crystal, case, theory, remark, result
MoO2Cl2 on unpassivated AlN(10-10), "coverage 1.08 per nm², intact", ωB97M-V//r2SCAN+rVV10, "not checked against measurements; partly dissociated, with a bond stretched by over 18%; at best metastable, as a reacted form is lower in r2SCAN+rVV10", E_ads (negative for stable adsorption) -4.51 eV
Al(CH3)F2 adsorbed on Mo(110), -, optB88-vdW//rev-vdW-DF2, "the same calculation in rev-vdW-DF2 missed its lab check; some starts fell apart, so it may be short-lived", "adsorption energy (negative values indicate binding) -1.85 eV; formation energy referenced to solid Al and gas-phase CH4, HF and H2 -4.20 eV"
HCl adsorbate on Ru(0001), -, r2SCAN+rVV10//rev-vdW-DF2, "the same calculation in rev-vdW-DF2 missed its lab check; some starts fell apart, so it may be short-lived", adsorption energy (negative values indicate binding) -0.47 eV
cyclo[CH2CH2CH2CH2CHCH]/tetragonal WSi2(112) (Si-terminated), -, rev-vdW-DF2, this method missed its lab check, adsorption energy (negative values indicate binding) -1.36 eV; energy of formation from CH4(g) and H2(g) 3.87 eV
Al(N(CH3)2)Br2 adsorbed on Al/Sc-terminated Al3Sc(111), -, r2SCAN+rVV10//rev-vdW-DF2, the same calculation in rev-vdW-DF2 missed its lab check, "adsorption energy (negative values indicate binding) -2.16 eV; energy of formation from Al(s), HBr(g), CH4(g), NH3(g) and H2(g) -2.53 eV"
"RuCp2 adsorbed on Ge(100)-(2×1), with one OH and one H on each dimer, and every OH on the same side of the row", "coverage 0.78 per nm², intact", RPBE-D3//r2SCAN+rVV10, not checked against measurements, E_ads (negative for stable adsorption) -0.63 eV
"Mg(EtCp)2 adsorbed on hydroxylated α-Al2O3(0001), with 15.3 bridging OH per nm²", "coverage 0.73 per nm², intact", HSE06-D3//r2SCAN+rVV10, "not checked against measurements; partly dissociated, with a bond stretched by over 18%", E_ads (negative for stable adsorption) -1.55 eV
SiI3OH(ads) on the mixed Mo–Si termination of tetragonal MoSi2(110), -, RPBE//rev-vdW-DF2, the same calculation in rev-vdW-DF2 missed its lab check, "adsorption energy (negative values indicate binding) -1.32 eV; formation energy (gas-phase reference states: H2O, SiH4, HI, H2) -3.74 eV"
"atomic H adsorbed on Si(100)-(2×1), with one H on each dimer atom", coverage 0.85 per nm², r2SCAN+rVV10, not checked against measurements; a bond of the surface opens, "E_ads (negative for stable adsorption) -1.31 eV; adsorption energy E_ads, with ½ E(H2) as the adsorbate reference 1.03 eV"
cyclo[CH2CH2CH2CHCH] adsorbed on Al-terminated γ-TiAl(110), -, r2SCAN+rVV10//rev-vdW-DF2, the same calculation in rev-vdW-DF2 missed its lab check; the slab's lower magnetic state isn't used, adsorption energy (negative values indicate binding) -0.57 eV; energy of formation from CH4(g) and H2(g) 4.85 eV
HBr on clean Ta-terminated θ-TaN(0001), "coverage 1.12 per nm², intact", r2SCAN+rVV10, "this method missed its lab check; the surface is metastable, as it has a lower form; at best metastable, as a reacted form is lower in r2SCAN+rVV10", E_ads (negative for stable adsorption) -0.52 eV
CH4 on an a-HfO2 slab with a surface density of 6.7 F per nm², "coverage 0.84 per nm², intact", rev-vdW-DF2//r2SCAN+rVV10, "not checked against measurements; one small patch, and a learned potential made the glass; the surface is metastable, as it has a lower form", E_ads (negative for stable adsorption) -0.23 eV
RuF5 adsorbed on Ru/Si-terminated CsCl-type RuSi(110), -, rev-vdW-DF2, "this method missed its lab check; some starts fell apart, so it may be short-lived", "adsorption energy (negative values indicate binding) -4.15 eV; formation energy, ΔE_form, using solid Ru, HF gas and H2 gas as references 0.25 eV"
"Hf(NEtMe)4 adsorbed on hydroxylated monoclinic ZrO2(-111), with 4.5 bridging OH per nm²", "coverage 0.75 per nm², intact", RPBE-D3//r2SCAN+rVV10, "not checked against measurements; at best metastable, as a reacted form is lower in r2SCAN+rVV10; a bond of the surface opens", E_ads (negative for stable adsorption) -1.72 eV
"acetylacetone (enol) adsorbed on TiN(111), with a full layer of O in the places of the next N", "coverage 1.08 per nm², intact", RPA@PBEsol//r2SCAN+rVV10, "not checked against measurements; an idealized termination; at best metastable, as a reacted form is lower in r2SCAN+rVV10; a bond of the surface opens", E_ads (negative for stable adsorption) -0.80 eV
"adsorbed MoCl5 on a dried amorphous SiO2 surface having strained, exposed Si atoms and 1.4 free OH groups per nm²", "coverage 0.69 per nm², intact", HSE06-D3//r2SCAN+rVV10, "the same calculation in r2SCAN+rVV10 missed its lab check; one small patch, and a learned potential made the glass; the surface is metastable, as it has a lower form; at best metastable, as a reacted form is lower in r2SCAN+rVV10", E_ads (negative for stable adsorption) -1.08 eV
VOCl3 adsorbate on the clean (111) surface of copper, "coverage 1.14 per nm², intact", vdW-DF2, the same calculation in r2SCAN+rVV10 missed its lab check, E_ads (negative for stable adsorption) -0.99 eV
atomic Br adsorbed on Al-terminated Al3Ti(110), -, optB88-vdW//rev-vdW-DF2, the same calculation in rev-vdW-DF2 missed its lab check, adsorption energy (negative values indicate binding) -3.23 eV; energy of formation from HBr(g) and H2(g) -1.61 eV
NH3(ads) on NH-precovered Rh(111) with a NH areal density of 6.0 × 10^14 cm⁻², 1.01 nm² cell, r2SCAN+rVV10//rev-vdW-DF2, the same calculation in rev-vdW-DF2 missed its lab check on clean surfaces; the slab's lower magnetic state isn't used, adsorption energy (negative values indicate binding) -0.85 eV; adsorption energy penalty vs. the clean surface (positive = weaker binding) 0.41 eV
CH3CHNCH3 adsorbed on the Ni/Si termination of NiSi(111), -, optB88-vdW//rev-vdW-DF2, the same calculation in rev-vdW-DF2 missed its lab check, adsorption energy (negative values indicate binding) -2.23 eV; formation energy w.r.t. CH4(g) + NH3(g) + H2(g) 1.18 eV
Al(EtCp)Cl2 adsorbed on Al-terminated RuAl(100), -, rev-vdW-DF2, this method missed its lab check, "adsorption energy (negative values indicate binding) -2.49 eV; formation energy referenced to solid Al and gas-phase CH4, HCl and H2 2.23 eV"
Ti(OiPr)4 adsorbed on bare rutile SnO2(110), "coverage 0.58 per nm², intact", r2SCAN+rVV10, not checked against measurements; depends on the slab's thickness, E_ads (negative for stable adsorption) -3.42 eV
WF6 adsorbed on an isolated graphene sheet, "coverage 0.77 per nm², intact", RPBE-D3//r2SCAN+rVV10, not checked against measurements, E_ads (negative for stable adsorption) -0.35 eV
Zr(NEtMe)4 adsorbed on bare bixbyite In2O3(111), "coverage 0.56 per nm², intact", ωB97M-V//r2SCAN+rVV10, not checked against measurements, E_ads (negative for stable adsorption) -3.45 eV
adsorbed SiF3N(CH3)2 on Si-terminated CoSi2(111), -, r2SCAN+rVV10//rev-vdW-DF2, the same calculation in rev-vdW-DF2 missed its lab check, "adsorption energy (negative values indicate binding) -0.62 eV; E_form relative to CH4, NH3, SiH4, HF and H2 gases -3.27 eV"
"adsorption structure of AlCl3 on bare, non-hydroxylated m-WO3(001)", "coverage 0.92 per nm², intact", r2SCAN+rVV10, "not checked against measurements; counts from the monomer, though the vapour can be largely dimers", E_ads (negative for stable adsorption) -2.12 eV
SiI2 on the Si-terminated (111) surface of C54-phase TiSi2, -, r2SCAN+rVV10//rev-vdW-DF2, "the same calculation in rev-vdW-DF2 missed its lab check; some starts fell apart, so it may be short-lived", adsorption energy (negative values indicate binding) -2.44 eV; formation energy w.r.t. HI(g) + SiH4(g) + H2(g) -2.26 eV
SiMe3(NEt2) adsorbed on bare Cu2O(111), "coverage 0.81 per nm², intact", ωB97M-V//r2SCAN+rVV10, "not checked against measurements; the surface is metastable, as it has a lower form", E_ads (negative for stable adsorption) -1.64 eV
CoH(PF3)4 adsorbed on Co/Si-terminated CoSi(100) precovered with 12.8 Si per nm², 1.56 nm² cell, optB88-vdW//rev-vdW-DF2, the same calculation in rev-vdW-DF2 missed its lab check on clean surfaces, adsorption energy (negative values indicate binding) -0.91 eV; adsorption energy penalty vs. the clean surface (positive = weaker binding) 0.04 eV
SiH3(NMe2) adsorbed on bare W(110), "coverage 0.88 per nm², intact", r2SCAN+rVV10, this method missed its lab check, E_ads (negative for stable adsorption) -3.74 eV
Si2Cl6 adsorbed at the bare (010) face of β-Ga2O3, "coverage 0.73 per nm², intact", r2SCAN+rVV10, "not checked against measurements; partly dissociated, with a bond stretched by over 18%; the surface is metastable, as it has a lower form; at best metastable, as a reacted form is lower in r2SCAN+rVV10", E_ads (negative for stable adsorption) -3.07 eV
O2 on a suspended single layer of WSe2, "coverage 0.66 per nm², intact", r2SCAN+rVV10, not checked against measurements, E_ads (negative for stable adsorption) -0.11 eV